formula, symmetry, functional, result
Cu2HgF4, C2/c, r2SCAN meta-GGA, net magnetization 0.19 T; Fermi-level spin polarization -89 %
Ni4CoO8, No. 12, r2SCAN+U, net magnetization 0.27 T; Fermi-level spin polarization 100 %
C14H14B2CuN2O8S4, No. 2, r2SCAN+rVV10, net magnetization 0.024 T
Cu5V2O10, P21/c, r2SCAN meta-GGA, net magnetization 0.059 T